Computed values

## WPt6Ni in P4/mmm, neutral H interstitial, 32-atom cell
DFT (PBEsol) results
D(E) averaged from about 0.4 eV below to about 0.4 eV above E_F: 1.011 states/eV per atom
spin polarization near the Fermi level: -15.00 %
total magnetic moment per cell: 2.651 Bohr magnetons
maximum atom-resolved spin moment: 0.484 Bohr magnetons

## ordered Hf1.25Zr0.25Ti0.5N in P1, neutral point defect V_Hf (site 4 of 4), 36-atom supercell
r2SCAN meta-GGA results
D(E) averaged from about 0.4 eV below to about 0.4 eV above E_F: 0.486 states/eV per atom

## CsCl-type AgCd
DFT (PBEsol) results
D(E) averaged from about 0.4 eV below to about 0.4 eV above E_F: 0.253 states/eV per atom

## Nb3B2 in P4/mbm, point defect Pb_Nb (12-fold site), dopant: Pb, 8.33%
r2SCAN+SOC results
D(E) averaged from about 0.4 eV below to about 0.4 eV above E_F: 0.356 states/eV per atom

## Ti6Ir5 in Cmmm
r2SCAN meta-GGA results
D(E) averaged from about 0.4 eV below to about 0.4 eV above E_F: 0.813 states/eV per atom

## SrPd4Si in Pmma
AM05 results
D(E) averaged from about 0.4 eV below to about 0.4 eV above E_F: 0.352 states/eV per atom

## Mg12RhIn3 in P4/mmm, neutral point defect V_Mg (site 4 of 5), 32-atom supercell
HSE12s results
D(E) averaged from about 0.4 eV below to about 0.4 eV above E_F: 0.384 states/eV per atom

## Co8Ni in I4/mmm, neutral point defect H_i, 27-atom supercell
DFT (PBEsol) results
D(E) averaged from about 0.4 eV below to about 0.4 eV above E_F: 1.095 states/eV per atom
spin polarization near the Fermi level: -59.95 %
total magnetic moment per cell: 40.48 Bohr magnetons
maximum atom-resolved spin moment: 1.683 Bohr magnetons